Calculated properties

At the RPBE-D3//r2SCAN+rVV10 level, atomic F adsorbed on hydroxylated α-Al2O3(1-102), with 4.1 terminal OH and 4.1 bridging OH per nm² (coverage 0.82 per nm²) (remark: not checked against measurements; a bond of the surface opens) shows an energy of adsorption, negative when adsorption is favorable of -3.12 eV and an adsorption energy referenced to half a gas-phase F2 molecule of -2.14 eV.
At the RPBE-D3//r2SCAN+rVV10 level, H2O adsorbed on hydroxylated monoclinic HfO2(-111), with 2.3 terminal OH, 2.3 bridging OH and 2.3 H2O per nm² (coverage 0.76 per nm², intact) (remark: not checked against measurements) shows an energy of adsorption, negative when adsorption is favorable of -0.77 eV.
At the RPBE-D3//r2SCAN+rVV10 level, NF3 adsorbed on α-quartz SiO2(0001) with 9.7 geminal silanols per nm² (coverage 0.70 per nm², intact) (remark: the same calculation in r2SCAN+rVV10 missed its lab check) shows an energy of adsorption, negative when adsorption is favorable of -0.10 eV.
According to rev-vdW-DF2//r2SCAN+rVV10, Ti(OMe)4 adsorbed on Si(111), with one H on each top Si atom (coverage 0.87 per nm², intact) (remark: not checked against measurements; counts from the monomer, though the vapour can be largely dimers) has an energy of adsorption, negative when adsorption is favorable of -0.44 eV.
At the RPBE//rev-vdW-DF2 level, adsorbed O2 on Ru(0001) (cyclopentadienyl precoverage 1.3 nm⁻²) (1.59 nm² cell) (remark: the same calculation in rev-vdW-DF2 missed its lab check on clean surfaces; an adsorbed state may be short-lived; it may split as it lands) shows an Ead (negative = bound) of -1.57 eV.
At the r2SCAN+rVV10 level, MgCp2 adsorbed on Mo(110), with half a layer of O in threefold hollows (2×1) (coverage 0.89 per nm², intact) (remark: not checked against measurements; partly dissociated, with a bond stretched by over 18%) shows an energy of adsorption, negative when adsorption is favorable of -1.88 eV.